First-principles data

According to r2SCAN meta-GGA, the neutral La self-interstitial (La_i) in monoclinic CaLa2RuO6 (P21/c, No. 14) (40-atom cell, chemical potentials of the pure elements) has an E_form of 2.5 eV. At the MVS level, 6H-BaFeO3 (P63/mmc, No. 194) shows a density of states within about 0.4 eV of the Fermi energy of 0.305 states/eV per atom, a spin polarization near E_F of 14.17 % and a maximum atom-resolved spin moment of 3.861 μB.